DLPNO-CCSD(T)/CBS//B3LYP-D4 plus ωB97M-V/SMD solvation run on wet chemical oxidation of the Si-Si bond in silicon (cluster model SiH2(OH)-SiH3) by aqueous ClO⁻, extra explicit H2O: 3, etchant: 1 mol/L, path: alternative to lowest found, mechanism: multistep oxidation (remark: this method missed its lab check; only the oxidant's O transfer was searched, and its Cl transfer may be much faster) finished: Gibbs energy barrier at 25 °C (largest rise from the reactants or any minimum reached first) = 44.3 kJ/mol
LC-ωPBE-D3(BJ)/SMD//B3LYP-D4 run on Ge–Se bond scission in GeH2(OH)-SeGeH3, a molecular model of GeSe, via acidic hydrolysis with H3O⁺ in water, 3 added explicit waters, c(etchant) = 1 mol/L, associative path instead of the lowest path located (remark: this method missed its lab check; a structure keeps a stray imaginary mode; probably too high, as the hydronium must stay beside the bond) finished: Gibbs energy barrier at 25 °C (largest rise from the reactants or any minimum reached first) = 102.7 kJ/mol
PBE0-D3(BJ)/SMD//B3LYP-D4 run on the aqueous cleavage of the Si-H bond of SiH-H on an edge of a ten-atom cage cut from silicon and capped with H, as on a (100) face (a cluster model of silicon) by water (helped by NH3), 3 further explicit waters, etchant at 1 mol/L, associative path (remark: this method missed its lab check) finished: Gibbs energy barrier at 25 °C (largest rise from the reactants or any minimum reached first) = 82.2 kJ/mol, log10 of the Eyring rate per bond in s⁻¹ (25 °C, 1 mol/L of etchant) = -1.6
LC-ωPBE-D3(BJ)/SMD//B3LYP-D4 run on HF attack on a Si(OH)3-Ge(SiH3)3 cluster representing SiGe with Si–Ge bond rupture in aqueous medium, with 3 extra explicit water molecules and 1 M etchant, via an associative route (remark: this method missed its lab check; ωB97M-V's barriers for Ge and SiGe are far above those from measured etch rates) finished: Gibbs energy barrier at 25 °C (largest rise from the reactants or any minimum reached first) = 57.9 kJ/mol, log10 of the Eyring rate per bond in s⁻¹ (25 °C, 1 mol/L of etchant) = 2.7
LC-ωPBE-D3(BJ)/SMD//B3LYP-D4 run on aqueous oxidation of the Si-H bond of SiH2(CH3)-H (a cluster model of hydrogen-rich SiC or SiCO) by peracetic acid, extra explicit H2O: 3, etchant: 1 mol/L, reaction type: multistep oxidation (remark: this method missed its lab check) finished: Gibbs energy barrier at 25 °C (largest rise from the reactants or any minimum reached first) = 157.3 kJ/mol, log10 of the Eyring rate per bond in s⁻¹ (25 °C, 1 mol/L of etchant) = -14.8
PBE0-D3(BJ)/SMD//B3LYP-D4 run on aqueous reaction Si(NHSiH3)(NH2)2-NH2 + H2PO4⁻ (Si–N scission, SiN_x cluster model), with 3 extra explicit water molecules and 1 M etchant, via an associative route (remark: this method missed its lab check; ωB97M-V's Si-N barriers are far below those from measured etch rates) finished: Gibbs energy barrier at 25 °C (largest rise from the reactants or any minimum reached first) = 25.6 kJ/mol, log10 of the Eyring rate per bond in s⁻¹ (25 °C, 1 mol/L of etchant) = 8.3
PBE0-D3(BJ)/SMD//B3LYP-D4 run on hydrolytic Si–Cl bond cleavage by aqueous acid (H3O⁺) in the Si(SiH3)3–Cl cluster model of halogen-etched Si, 6 more waters included explicitly, 1 mol dm⁻³ etchant, proceeds directly with no adduct (remark: this method missed its lab check; probably too high, as the hydronium must stay beside the bond) finished: Gibbs energy barrier at 25 °C (largest rise from the reactants or any minimum reached first) = 49.5 kJ/mol, log10 of the Eyring rate per bond in s⁻¹ (25 °C, 1 mol/L of etchant) = 4.1
ωB97M-V/SMD//B3LYP-D4 run on aqueous cleavage of the Ti-N bond of Ti(OOH)(OH)2-NHTi(OH)3 (a cluster model of titanium nitride in peroxide) by F⁻, 3 additional explicit water molecules, 1 M etchant, pathway in which the metal first binds the incoming group (remark: this method missed its lab check; the metal has fewer neighbors than in many solids, so may react far more easily than its film; the metal may hold too few waters; ωB97M-V's barriers on metals are below measured ones; forms with a further bridge, which can be much lower, were left out) finished: Gibbs energy barrier at 25 °C (largest rise from the reactants or any minimum reached first) = 21.1 kJ/mol, log10 of the Eyring rate per bond in s⁻¹ (25 °C, 1 mol/L of etchant) = 9.1